DFT results

## Hf2V2C3N (Pmmm), neutral H interstitial, 32-atom cell
HSE06 results
density of states within about 0.4 eV of the Fermi level: 0.342 states/eV per atom

## monoclinic RbHS (P21/m), (010)-oriented surface, 20.2 Å thick
PBEsol+D3(BJ) results
ionization potential: 4.5 eV